{"formula": "Ta₂NbB₄", "sg": "Immm", "xc": "r²SCAN", "Ta 5d contribution to N(E_F) in states per eV per Ta atom": 0.45, "Nb 4d contribution to N(E_F) in states per eV per Nb atom": 0.54, "B 2p contribution to N(E_F) in states per eV per B atom": 0.069}
{"formula": "MnSb₃", "sg": "Im3̄", "xc": "r2SCAN+rVV10", "Mn 3d contribution to N(E_F) in states per eV per Mn atom": 0.52, "Sb 5s contribution to N(E_F) in states per eV per Sb atom": 0.043, "Sb 5p contribution to N(E_F) in states per eV per Sb atom": 0.30}